Cr$_{2}$IBr$_{5}$, sheet; r²SCAN (remark: doubtful: it includes the strain energy of another functional's geometry); energy of mixing from CrI3 and CrBr3 as such sheets: 4.690 meV/atom